RPBE gives Al substituting for Ni at the (111) twin boundary in MnP-type NiSi (one solute atom per 1.14 nm²) (remark: not checked against measurements) a lowest segregation energy, referenced to a substitutional site in bulk NiSi (negative values favour segregation) of -1.16 eV.